Compound; Space group; Functional; Resistivity at 300 K of a square wire 8 nm wide in r2SCAN [μΩ cm]
tetragonal Cd2Pd2Sr; I4/mmm; r2SCAN; 24.3
RhSb; Pnma; r2SCAN; 46.0
ZrAs; P63/mmc; r2SCAN; 42.8
tetragonal Cu2LiPd; P4/mmm; r2SCAN; 13.3
LiSc4Ru2Al; P4/mmm; r2SCAN; 19.3
orthorhombic AlScSi; Cmcm; r2SCAN; 24.9
NiRhBe2; Fm-3m; r2SCAN; 15.6
theta-CuAl2; I4/mcm; r2SCAN; 13.6